DFT results

Calculations on the Σ29 (423)[11-2] symmetric tilt grain boundary in diamond-cubic Ge with r2SCAN (remark: a lower structure may exist; may depend on the cell's size) yield a minimum Ge-Ge distance of 2.37 Å.
Calculations on an O atom (bonded to 1 In, 1 Ga and 2 Zn; to 1 In, 1 Ga and 1 Zn without the defect; 2.58 Å from the defect) at an O vacancy (charge 0; the missing O was bonded to 1 In, 1 Ga and 1 Zn; nearest metals Ga at 1.6 Å, In at 1.8 Å, Zn at 1.9 Å, Zn at 3.1 Å and Zn at 3.1 Å) in underdense amorphous InGaZnO4 of density 5.53 g/cm³ with r2SCAN (remark: not checked against measurements; a learned potential made the glass; includes a lasting rearrangement of the glass; with the core hole its sign may differ) yield an O 1s XPS binding energy shift (initial-state approximation) referenced to the mean of all O sites in the defect-free film of 0.02 eV and an initial-state ΔBE(O 1s) vs. the same atom without the defect of 0.15 eV.
With r2SCAN, we obtain for iron substituting for gallium together with added hydrogen near the amorphous Al2O3/amorphous InGaZnO4 interface (distance from interface 1 into the amorphous InGaZnO4: 2.3 Å) (remark: one site in one model; one charge is only metastable; the same calculation in HSE06 missed its lab check) a trap energy ET − EV for the +1/0 transition, with respect to the a-InGaZnO4 valence band of 2.87 eV.
Calculations on the C11b MoSi2(110) / one sheet of h-BN / C11b MoSi2(110) junction (listed from the bottom up, matched at 1:3:1 surface cells, strained by up to 2.2%, close-packed rows parallel, taking the sheet's zigzag rows) with LAK + Landauer transport (remark: the same calculation in r2SCAN missed its lab check on sharp joins of pure metals; an idealized interface; sensitive to the cell, as the crystal has few channels) yield a resistance-area product of 41.4 fΩ m², an electron reflection coefficient R (mean) of 81.4 % and a Landauer conductance per unit cross-sectional area of 0.01964 ×10¹⁵ S/m².
Calculations on Ni on Hf's site in monoclinic HfO2 (P21/c) (charge -1, spin 1/2, about C1 symmetry, nucleus: Ni with 6 O at 1.86 to 2.22 Å, part of the defect and with the most spin) with PBEsol on HSE06 geometries (remark: the ground state is unsure) yield a Voronoi atomic spin population ρ of 0.770 electrons.
With rev-vdW-DF2 on r²SCAN+rVV10 geometries, we obtain for one CO molecule in Si32C16O48H32 supercell representing OSG (SiCOH) with one CH2 bridge per three oxygen bridges (bottleneck in one amorphous cell, ringed by 8 Si, 2 C and 6 O atoms, centred 1.32 Å from the closest atom of the unperturbed matrix, shortest contact d(O–H) = 2.35 Å) (remark: not checked against measurements; the glass is a bond-switching model; the top is approximate, as no saddle converged) an energy barrier for permeation from the gas phase to the highest saddle point on the most favourable path through the glass of 0.64 eV and a diffusion energy barrier ΔE_diff (top of the easiest pathway through the glass, with the lowest-energy site as zero) of 0.92 eV.
Calculations on SiBr3I(ads) on Si-terminated WSi2(112), tetragonal phase with rev-vdW-DF2 (remark: this method missed its lab check; an adsorbate has partly split) yield a ΔE_ads (negative for stable adsorption) of -1.11 eV and an energy of formation from HBr(g), SiH4(g), HI(g) and H2(g) of -4.02 eV.
With scalar-relativistic Hartree-Fock, we obtain for the isolated neutral F–F diatomic system (lowest-energy electronic solution found, head-on encounter, energy as ECM) (remark: not checked against measurements) an apsis of the collision at 3000 eV of 0.1562 Å.